{"formula": "lanthanum and vanadium co-doped HfO2, monoclinic P21/c polymorph, 6.25% and 6.25% of cation sites respectively", "case": "zero stress, one Hf28La2V2O64 special quasirandom structure (SQS)", "xc": "r2SCAN+rVV10", "average AIM (Bader) charge of La [e]": 2.14, "average AIM (Bader) charge of Hf [e]": 2.72, "average AIM (Bader) charge of V [e]": 2.36, "average AIM (Bader) charge of O [e]": -1.33}